Simulation summary

The (100) surface of AlGaN2 [P-4m2] (7.9 Å film) was studied in r²SCAN, where its electron affinity equals 3.44 eV. Within PBE, the (110) surface of CoGeNiSi [Pmm2] (4.5 Å film) is found to have a work function of 4.80 eV. The (110) surface of β-Y2Si2O7 [C2/m] (5.4 Å film) was studied in PBEsol, where its mean distance to the nearest neighbour equals 1.736 Å, its distance between the film's outermost nuclei equals 4.146 Å and its shortest distance between two atoms equals 1.625 Å. Pb substituting for Bi (site 2 of 2) in a sheet of Bi2InSbTe6 (1 in 4) was studied in PBE (remark: doubtful), where its net spin moment of the cell equals 0.001 μB and its largest spin moment on one atom equals 0.000 μB. Within PBEsol, a neutral missing Li atom (v_Li) in Au2Li [P-3m1] (under +1.2% of biaxial strain in the (0001) plane ({111} on the underlying cubic axes), 27-atom cell) is found to have a mean outward shift of the defect site's first shell of neighbours of -0.043 Å and a largest shift of a host atom of 0.099 Å. The (110) surface of Pb2SSe [P4/mmm] (12.0 Å film) was studied in PBEsol, where its electron affinity equals 3.52 eV. Within HSE06@PBE, rocksalt MgSe is found to have a calculated smallest direct gap of 3.387 eV. In experiments on MgSe (zinc blende, F-43m), the band gap is 4.05 eV (300 K). Within WC, K replacing Ba (K_Ba) in B6Ba2MgO12 [R-3] (1 in 4) (remark: doubtful: the moment doesn't fit the electron count, so bands are partly filled on this k-mesh) is found to have a net spin moment of the cell of 0.838 μB and a largest spin moment on one atom of 0.150 μB. Neutral H at an interstitial site (H_i) in orthorhombic B2Ru (24-atom cell) was studied in r²SCAN, where its largest shift of a host atom equals 0.031 Å. Within PET-OMAD-S (machine-learned potential), the (110) surface of beta-brass (CuZn) [Pm-3m] (6.3 Å film) is found to have a surface energy of 1.30 J/m2. Within TASK, a neutral Ga-on-Se antisite in Ga4SeS3 [P3m1] (under -0.8% of biaxial strain in the (0001) plane, 32-atom cell) is found to have a calculated widest gap near the Fermi level of 0.636 eV and a calculated gap between filled and empty levels of 0.000 eV. A neutral Te-on-Zn antisite in MgHgZnTe3 [P3m1] (24-atom cell, from the pure elements) was studied in WC (remark: doubtful: it includes the strain energy of another functional's geometry), where its defect formation energy equals 2.20 eV. The (100) surface of AlAs2Ga [C2] (14.2 Å film) was studied in LDA, where its ionization energy equals 5.17 eV. A neutral missing Al atom (v_Al) in wurtzite AlAs (72-atom cell, Al-rich) was studied in r²SCAN, where its defect formation energy equals 4.50 eV. H replacing F (H_F) in rutile F2Mg (1 in 16) was studied in PBEsol, where its substitution energy equals 5.08 eV. Al2BaTe4 [I422] was studied in r²SCAN, where its calculated smallest direct gap equals 2.060 eV.